First-principles data

compound & symmetry & case & functional & remark & surface energy [J/m²] \\
\hline
Cd$_4$MgSe$_2$Te$_3$ & I$\bar{4}$m2 & (100) surface plane, 9.0-Å-thick slab & PBEsol & - & 0.31 \\
BP & R$\bar{3}$m & (11$\bar{2}$0) surface plane, 9.7-Å-thick slab & SevenNet-l3i5 (machine-learned potential) & - & 1.58 \\
antifluorite Li$_2$S & - & (111) surface plane, 6.6-Å-thick slab & PBEsol & doubtful: it includes the strain energy of another functional's geometry & 0.39 \\
Ni$_2$La$_3$B$_2$N$_3$ & I4/mmm & (100) surface plane, 3.7-Å-thick slab & PET-OMat-S (machine-learned potential) & - & 1.07 \\